orthorhombic Fe₂CoNi₃ (space group Cmmm), (100) slab, 3.5-Å-thick slab by PBEsol -> workfunction 4.7 eV